Simulation summary

Compound & Symmetry & Functional & Computed band gap [eV] \\
\hline
SnCdSeTe & P4/mmm, tetragonal & AM05 & 0.00 \\